Simulation summary

Calculations on TaN/Ir(100) interface with fcc Ir and a thin melt-quenched TaN layer (layer with 44 atoms nm⁻², mean of 2 structures, cell cross-section 118 Å²) with DFT (r2SCAN) (remark: a learned potential made the layer) yield a mean Ir-Ta bond length between added atoms and substrate of 2.80 Å.